DFT results

## TlYSiS4 (P212121)
r²SCAN+rVV10 results
mean Bader charge on thallium atoms: 0.71 e
mean Bader charge on yttrium atoms: 2.05 e
mean Bader charge on silicon atoms: 2.71 e
mean Bader charge on sulfur atoms: -1.37 e